Computed values

| compound | symmetry | functional | result |
|---|---|---|---|
| MoCrIr2 | Pmm2 | r²SCAN | Mo-4d N(EF) per eV per Mo atom 0.72; Cr-3d N(EF) per eV per Cr atom 0.48; Ir-5d N(EF) per eV per Ir atom 0.39 |
| beta1-Cu3Al | - | r²SCAN | Cu-3d N(EF) per eV per Cu atom 0.090; Al-3p N(EF) per eV per Al atom 0.40 |
| Hf5Pd9P7 | Amm2 | r²SCAN | Hf-5d N(EF) per eV per Hf atom 0.41; Pd-4d N(EF) per eV per Pd atom 0.21; P-3p N(EF) per eV per P atom 0.14 |
| Ag8AuTe6 | R-3 | r2SCAN+rVV10 | Ag-4d N(EF) per eV per Ag atom 0.071; Au-5d N(EF) per eV per Au atom 0.44; Te-5s N(EF) per eV per Te atom 0.012; Te-5p N(EF) per eV per Te atom 0.69 |
| ScCo2RhC | P4/mmm | r²SCAN | Sc-3d N(EF) per eV per Sc atom 0.024; Co-3d N(EF) per eV per Co atom 0.31; Rh-4d N(EF) per eV per Rh atom 0.16; C-2p N(EF) per eV per C atom 0.042 |
| Sn6SbTe3S2 | C2/m | r2SCAN+rVV10 | Sn-5s N(EF) per eV per Sn atom 0.14; Sn-5p N(EF) per eV per Sn atom 0.16; Sb-5s N(EF) per eV per Sb atom 0.021; Sb-5p N(EF) per eV per Sb atom 0.67; Te-5s N(EF) per eV per Te atom 0.021; Te-5p N(EF) per eV per Te atom 0.29 |
| Cu2Ge2AsP3 | C2 | r²SCAN | Cu-3d N(EF) per eV per Cu atom 0.40; Ge-4s N(EF) per eV per Ge atom 0.021; Ge-4p N(EF) per eV per Ge atom 0.13; As-4s N(EF) per eV per As atom 0.033; As-4p N(EF) per eV per As atom 0.80; P-3p N(EF) per eV per P atom 0.60 |
| Pd14AgAl | Amm2 | r²SCAN | Pd-4d N(EF) per eV per Pd atom 1.16; Ag-4d N(EF) per eV per Ag atom 0.080; Al-3p N(EF) per eV per Al atom 0.18 |